Simulation summary

| Crystal | System | Method | Remark | Result |
|---|---|---|---|---|
| a-Al₂O₃ | reaction Al-O + CH3OH → Al-OCH3 + H-O of one molecule with one Al-O bond, molecular precursor state for attack at Al bonded to 5 O, leaving O bonded to 3 Al at 88° and 125° to the target bond, a single 2.08 Å bond selected for low TS energy | r²SCAN+rVV10 | a learned potential made the glass; other bonds change too | Bader charge on the attacked Al atom 2.51 e; atoms-in-molecules (AIM) net charge of the leaving oxygen -1.63 e; Bader charge on the O atom of the molecule -1.35 e; Bader charge on the transferred H atom 0.64 e |
| a-AlN | reaction Al-N + HBr → Al-Br + H-N of one molecule with one Al-N bond, before exposure to the molecule, at a single typical 1.87 Å bond, target Al 4-fold coordinated by N, leaving N 3-fold by Al at 110° and 114° to the bond | r²SCAN+rVV10 | a learned potential made the glass | Bader charge on the attacked Al atom 2.41 e; atoms-in-molecules (AIM) net charge of the leaving nitrogen -2.34 e |
| a-Al₂SiO₅ | reaction Al-O + HF → Al-F + H-O of one molecule with one Al-O bond, at one 1.72 Å bond picked for a low transition state, with the attacked Al bonded to 4 O, and the leaving O to 1 Si and 1 Al at an angle of 156° to the bond, before the molecule comes | r²SCAN+rVV10 | a learned potential made the glass | Bader charge on the attacked Al atom 2.50 e; atoms-in-molecules (AIM) net charge of the leaving oxygen -1.63 e |
| a-Zr₂Al₂O₇ | reaction Al-O + NH3 → Al-NH2 + H-O of one molecule with one Al-O bond, at one 1.78 Å bond picked as typical, with the attacked Al bonded to 5 O, and the leaving O to 2 Al and 1 Zr at angles of 95° and 136° to the bond, with the molecule beside it, before it reacts | r²SCAN+rVV10 | a learned potential made the glass; other bonds change too | Bader charge on the attacked Al atom 2.47 e; atoms-in-molecules (AIM) net charge of the leaving oxygen -1.59 e; Bader charge on the N atom of the molecule -1.51 e; Bader charge on the transferred H atom 0.50 e |
| a-HfAl₂O₅ | reaction Al-O + NH3 → Al-NH2 + H-O of one molecule with one Al-O bond, molecule adsorbed but not yet reacted at one 1.85 Å bond chosen as representative, with 5 O around the target Al and 3 Al around the leaving O, at 100° and 131° to the bond | r²SCAN+rVV10 | a learned potential made the glass; other bonds change too | Bader charge on the attacked Al atom 2.50 e; atoms-in-molecules (AIM) net charge of the leaving oxygen -1.65 e; Bader charge on the N atom of the molecule -1.45 e; Bader charge on the transferred H atom 0.47 e |
| a-Al₃O₃N | reaction Al-O + H2O → Al-OH + H-O of one molecule with one Al-O bond, at one 1.84 Å bond picked as typical, with the attacked Al bonded to 3 O and 1 N, and the leaving O to 3 Al at angles of 112° and 141° to the bond, in the product | r²SCAN+rVV10 | a learned potential made the glass; other bonds change too; the molecule falls apart with no barrier | Bader charge on the attacked Al atom 2.47 e; atoms-in-molecules (AIM) net charge of the leaving oxygen -1.56 e; Bader charge on the O atom of the molecule -1.53 e; Bader charge on the transferred H atom 0.67 e |
| amorphous MgAl2O4 | reaction Al-O + H2O → Al-OH + H-O of one molecule with one Al-O bond, at one 1.84 Å bond picked for a low transition state, with the attacked Al bonded to 5 O, and the leaving O to 2 Al and 1 Mg at angles of 94° and 141° to the bond, in the product | r²SCAN+rVV10 | a learned potential made the glass; other bonds change too | Bader charge on the attacked Al atom 2.51 e; atoms-in-molecules (AIM) net charge of the leaving oxygen -1.50 e; Bader charge on the O atom of the molecule -1.45 e; Bader charge on the transferred H atom 0.62 e |